First-principles data

Ac4Cl4S3Se in P-43m, No. 215
functional: LAK
remark: doubtful: it includes the strain energy of another functional's geometry
formation energy: -2.7 eV atom⁻¹

BaGe2PdSi in I4mm, No. 107
functional: DFT (PBEsol)
formation energy: -0.6 eV atom⁻¹

SrCaAu2As2 (strontium calcium gold arsenide) in Imm2, No. 44
functional: PBEsol+D3(BJ)
remark: doubtful: it includes the strain energy of another functional's geometry
formation energy: -0.9 eV atom⁻¹

LiMgPdSn-type CoFeSiV
functional: AM05
formation energy: -0.6 eV atom⁻¹

Al5As4Bi4Ga3 in R3m, No. 160
functional: DFT (r2SCAN)
formation energy: -0.2 eV atom⁻¹

Li4SrSb2 (lithium strontium antimonide) in R-3m, No. 166
functional: DFT (PBEsol)
formation energy: -0.8 eV atom⁻¹

BeInAlTe2Se2 in C2
functional: rVV10
remark: doubtful: it includes the strain energy of another functional's geometry
formation energy: -0.5 eV atom⁻¹

Ag2NiSn intermetallic in P4/mmm, No. 123
functional: MACE-MPA-0 (machine-learned potential)
formation energy: 0.1 eV atom⁻¹

CaMg2Se3 (calcium magnesium selenide) in Immm, No. 71
functional: PET-OMAD-S (machine-learned potential)
formation energy: -1.5 eV atom⁻¹

HgZnTe2 in Pmc21
functional: PET-OMat-S (machine-learned potential)
formation energy: -0.3 eV atom⁻¹

B4InNSb4 in R3m, No. 160
functional: r2SCAN+SOC
formation energy: 0.2 eV atom⁻¹

Ba2BiTaO6 in C2/m
functional: DFT (PBEsol)
formation energy: -2.7 eV atom⁻¹